Simulation summary

crystal  symmetry  case  theory  remark  result  measured
cubic intermetallic LiZn(110)  No. 221  film 10.7 angstroms in thickness  PBE+D3  -  D(E) averaged from about 0.2 eV below to about 0.2 eV above EF 0.372 states/eV per atom  -
Fe2Co3NiO8  R-3m  -  RPBE  doubtful  net magnetic moment μ 0.5 μB/atom  -
cubic spinel germanium(IV) nitride  -  neutral vacancy on the Ge sublattice (V_Ge) (6-fold site), supercell of 28 atoms, under germanium-rich conditions  PBEsol  -  formation energy E_f 7.7 eV  -
AgO  P42/mmc  neutral Ag vacancy, 32-atom cell, O-rich  r2SCAN  doubtful: it includes the strain energy of another functional's geometry  formation energy E_f 1.1 eV  -
tetragonal intermetallic Fe2CoNi(110)  No. 123  film 8.1 angstroms in thickness  PBEsol  -  net magnetic moment μ 2.0 μB/atom  -
Pt2Mo-type MoNi2(001)  -  film 15.2 angstroms in thickness  PBEsol  -  surface energy 2.9 J/m2  -
Ca3MgO4  Pm-3m  -  MACE-MPA-0 (machine-learned potential)  doubtful: the cell and its end members may not have kept one structure  enthalpy of mixing ΔH_mix from the Fm-3m end members CaO and MgO 94.75 meV atom⁻¹  -
Bi2Sb2Se3Te3  C2/m  -  MACE-MPA-0 (machine-learned potential)  -  formation energy -0.3 eV/atom  -
monoclinic Sn3Ge4SeTe6  No. 8  Al-for-Ge substitution (Al_Ge) (site 1 of 4), 1/12 substitution  r2SCAN  doubtful  ΔE_sub -0.1 eV  -
2H-aluminum nitride(10-10)  -  film 13.5 angstroms in thickness  HSE06@PBE  -  conduction band minimum below the vacuum level 2.6 eV  AlN (wurtzite, P63mc): electron affinity = 1.9 eV (298 K)
β-Sn  I41/amd  (110) surface, 4.2 Å film  PBE  -  surface energy 0.4 J/m2  Sn (I41/amd): mean surface energy = 0.69 J/m²
monoclinic strontium chromate (SrCrO4)  No. 14  -  PBE  -  theoretical maximum gap around the Fermi energy 2.726 eV; theoretical E_gap (HOMO-LUMO) 2.726 eV  band gap = 2.44 eV
hexagonal VSSe  No. 186  Cl-for-S substitution (Cl_S), 1/8 substitution  LDA  doubtful  total magnetization of the cell 1.589 μ_B  -
tetragonal Ru2GeSi(110)  No. 123  film 6.3 angstroms in thickness  r2SCAN  -  D(E) averaged from about 0.2 eV below to about 0.2 eV above EF 0.501 states/eV per atom  -
orthorhombic HZO (HfZrO4)  No. 59  (100) slab, film 7.1 angstroms in thickness  PBE0@PBE  -  theoretical VBM–CBM gap 6.2 eV  -
TiTaSi4  -  (110) film, about 8 Å thick (on the ordered crystal's own axes)  LDA  -  D(E) averaged from about 0.2 eV below to about 0.2 eV above EF 0.555 states/eV per atom  -